First-principles data

RPBE//r2SCAN+rVV10 predicts that the reaction PCl3(g) → PCl2* + Cl* (dissociative adsorption; the two halves go to facing atoms of two dimer rows) at whichever two nearby dimer atoms give the lowest path (bare Ge and bare Ge) on adsorbate-free Ge(001)-(2×1) (A = 2.56 nm² per surface cell) (remark: not checked against measurements) has an E_ads before reaction (negative = bound) of 0.08 eV, an overall reaction energy, from the separated reactants to the product of -0.96 eV and a reaction energy for the lowest-energy site found, from separated reactants to product of -0.88 eV.